First-principles data

When the Ta_Ti defect 1.0 Å beneath the Si-terminated (111) surface of C54-TiSi2 (indices refer to a cell with a < b < c) is calculated with r2SCAN+rVV10 on rescaled rev-vdW-DF2 geometries (remark: the same calculation in rev-vdW-DF2 missed its lab check on pure metals; the clean surface is partly reconstructed), the substitutional energy of Ta at the Ti site (μ_Ta and μ_Ti from the pure solids) is 0.45 eV and the impurity segregation energy, E(this site) − E(same site type 4.7 Å deep) is 0.19 eV.
When Ga substituting for one Si atom in the outermost atomic layer of Si-terminated TaSi2(10-12) is calculated with r2SCAN+rVV10 on rescaled rev-vdW-DF2 geometries (remark: the same calculation in rev-vdW-DF2 missed its lab check on pure metals), the substitution energy of Ga for Si (Ga referenced to gas-phase GaH3 minus 3/2 H2, Si to solid Si) is -1.18 eV and the impurity segregation energy, E(this site) − E(same site type 4.2 Å deep) is -0.11 eV.
When a substitutional As atom in the top layer of Mo(100) is calculated with rev-vdW-DF2 (remark: this method missed its lab check on pure metals; run without spin, though it may be magnetic; metastable, as the impurity lies lower away from the site), the substitution energy of As for Mo (As referenced to gas-phase AsH3 minus 3/2 H2, Mo to solid Mo) is -2.83 eV and the impurity segregation energy, E(this site) − E(same site type 4.6 Å deep) is -2.76 eV.
We ran RPBE on rescaled rev-vdW-DF2 geometries on substitutional N at the Ni site 1.6 Å below the Ni/Si-terminated NiSi(010) surface (N relaxes to an off-site position, axes chosen so that b < a < c) (remark: the same calculation in rev-vdW-DF2 missed its lab check on pure metals) and found that its substitutional formation energy E_f (μ_N from gaseous NH3 minus 3/2 H2, μ_Ni from ferromagnetic solid Ni) is 1.45 eV and its impurity segregation energy, E(this site) − E(same site type 5.0 Å deep) is -1.78 eV.
We ran RPBE on rescaled rev-vdW-DF2 geometries on N substituting for one Ru atom 3.9 Å beneath the stepped Ru(10-15) surface (N does not stay on-site when relaxed) (remark: the same calculation in rev-vdW-DF2 missed its lab check on pure metals) and found that its substitution energy of N for Ru (N referenced to gas-phase NH3 minus 3/2 H2, Ru to solid Ru) is 3.87 eV.
We ran RPBE on rescaled rev-vdW-DF2 geometries on a substitutional O atom in the top layer of Cu(110) (O does not stay on-site when relaxed) (remark: the same calculation in rev-vdW-DF2 missed its lab check on pure metals; metastable, as the impurity lies lower away from the site) and found that its O-for-Cu substitutional energy with μ(O) = E(H2O, gas) − E(H2, gas) and μ(Cu) = E(solid Cu) per atom is 1.49 eV and its impurity segregation energy, E(this site) − E(same site type 3.7 Å deep) is -1.39 eV.
We ran rev-vdW-DF2 on a single In-for-Mo substitution 5.0 Å under the terminating Si plane of tetragonal MoSi2(112) (remark: this method missed its lab check on pure metals) and found that its substitution energy of In for Mo (In referenced to gas-phase InH3 minus 3/2 H2, Mo to solid Mo) is 2.38 eV.
We ran BEEF-vdW on rescaled rev-vdW-DF2 geometries on Hf in place of one Al atom 2.8 Å below the Al-terminated RuAl(100) surface (remark: the same calculation in rev-vdW-DF2 missed its lab check on pure metals) and found that its substitutional energy of Hf at the Al site (μ_Hf and μ_Al from the pure solids) is -0.25 eV and its impurity segregation energy, E(this site) − E(same site type 5.8 Å deep) is 0.13 eV.
We ran BEEF-vdW on rescaled rev-vdW-DF2 geometries on B substituting for one Si atom at a depth of 0.4 Å in Si-terminated NbSi2(10-12) (B does not stay on-site when relaxed) (remark: the same calculation in rev-vdW-DF2 missed its lab check on pure metals) and found that its substitution energy of B for Si (B referenced to gas-phase BH3 minus 3/2 H2, Si to solid Si) is -0.11 eV and its impurity segregation energy, E(this site) − E(same site type 4.1 Å deep) is -0.90 eV.
We ran RPBE on rescaled rev-vdW-DF2 geometries on Zn in place of one Pd atom 1.9 Å below the Pd(100) surface (remark: the same calculation in rev-vdW-DF2 missed its lab check on pure metals) and found that its substitutional energy of Zn at the Pd site (μ_Zn and μ_Pd from the pure solids) is -1.52 eV and its impurity segregation energy, E(this site) − E(same site type 3.9 Å deep) is -0.05 eV.
When the N_Ta defect 1.3 Å beneath the Al-terminated (110) surface of Al3Ta (N does not stay on-site when relaxed) is calculated with BEEF-vdW on rescaled rev-vdW-DF2 geometries (remark: the same calculation in rev-vdW-DF2 missed its lab check on pure metals), the substitution energy of N for Ta (N referenced to gas-phase NH3 minus 3/2 H2, Ta to solid Ta) is 2.29 eV and the impurity segregation energy, E(this site) − E(same site type 4.0 Å deep) is -0.04 eV.
We ran BEEF-vdW on rescaled rev-vdW-DF2 geometries on Sn substituting for one Rh atom at a depth of 4.3 Å in Rh(111) (remark: the same calculation in rev-vdW-DF2 missed its lab check on pure metals) and found that its ΔE_sub for host + α-Sn(s) → Sn-substituted host + Rh(s) is -0.55 eV.
When the δ-Ni2Si(100) slab in which one Ni atom 0.7 Å below the Ni-terminated surface is replaced by Sn (Sn relaxes to an off-site position, axes chosen so that b < a < c) is calculated with RPBE on rescaled rev-vdW-DF2 geometries (remark: the same calculation in rev-vdW-DF2 missed its lab check on pure metals; the clean slab may be magnetic), the substitution energy (Sn taken from solid α-Sn, Ni returned to ferromagnetic solid Ni) is 0.05 eV.
When one nitrogen atom replacing a host atom in the outermost atomic plane of the stepped (211) face of iridium (N does not stay on-site when relaxed) is calculated with rev-vdW-DF2 (remark: this method missed its lab check on pure metals), the substitution energy of N for Ir (N referenced to gas-phase NH3 minus 3/2 H2, Ir to solid Ir) is 0.98 eV and the impurity segregation energy, E(this site) − E(same site type 4.6 Å deep) is -3.53 eV.
When the Ni_Si defect 4.4 Å beneath the Co/Si-terminated (100) surface of CoSi is calculated with RPBE on rescaled rev-vdW-DF2 geometries (remark: the same calculation in rev-vdW-DF2 missed its lab check on pure metals; the clean slab may be magnetic), the energy change on replacing one Si with Ni (solid Si and ferromagnetic solid Ni reservoirs) is 1.55 eV.
When As in place of one Si atom 1.5 Å below the Si-terminated IrSi(011) surface (axes b < a < c) is calculated with RPBE on rescaled rev-vdW-DF2 geometries (remark: the same calculation in rev-vdW-DF2 missed its lab check on pure metals), the substitution energy of As for Si (As referenced to gas-phase AsH3 minus 3/2 H2, Si to solid Si) is 0.59 eV.
When Pt substituting for one Si atom at a depth of 1.9 Å in Si-terminated PtSi(011) (b < a < c setting) is calculated with RPBE on rescaled rev-vdW-DF2 geometries (remark: the same calculation in rev-vdW-DF2 missed its lab check on pure metals), the substitutional energy of Pt at the Si site (μ_Pt and μ_Si from the pure solids) is 1.05 eV and the impurity segregation energy, E(this site) − E(same site type 5.1 Å deep) is -0.03 eV.